When the reaction O-H* + MoF6 → O-MoF5* + HF at a full inhibitor layer of bis(dimethylamino)dimethylsilane (bound by SiMe2(NMe2)2 + H* → SiC4H12N* + C2H7N; 2.1 per nm²), less one molecule per cell, on a-SiO₂ (4.1 OH/nm²) (supercell area of 1.45 nm²) is calculated with rev-vdW-DF2//r2SCAN+rVV10 (remark: not checked against measurements; one patch of a glass that a learned potential made; the reference layer relaxed to a lower form; the slab has a lower form), the TS energy relative to separated reactants is 0.69 eV, the reaction energy from the separated reactants to the adsorbed products is -0.12 eV and the net reaction energy with reactants and products at infinite separation is 0.14 eV.

We ran optB88-vdW//r2SCAN+rVV10 on the reaction N-H* + Si2Cl6 → N-Si(SiCl3)Cl2* + HCl on NH₂/NH-terminated amorphous Si₃N₄ (4.3 NH₂/nm², 4.3 NH/nm²) (supercell area of 1.16 nm²) (remark: r2SCAN+rVV10 missed its lab check on barriers; its edge-sharing tetrahedra may be unusually reactive; one patch of a glass that a learned potential made; the slab has a lower form) and found that its TS energy relative to separated reactants is -0.63 eV.

We ran rev-vdW-DF2//r2SCAN+rVV10 on the reaction Hf(NMe2)4 → C8H23HfN4* + H* (by C-H scission; Hf(NMe2)4 = tetrakis(dimethylamido)hafnium) at a full inhibitor layer of HCOOH (bound by HCOOH → CHO2* + ½ H2; 7.6 per nm²), less one molecule per cell, on bare ruthenium(0001) (supercell area of 1.57 nm²) (remark: not checked against measurements; the inhibitors move aside, over an unknown barrier) and found that its TS energy relative to separated reactants is -0.20 eV, its ΔE‡ (from the adsorbed state) is 0.58 eV, its change in transition-state energy due to the inhibitor (inhibited − uninhibited, most favorable site on each) is 2.64 eV and its reaction energy from the separated reactants to the adsorbed products is -0.80 eV.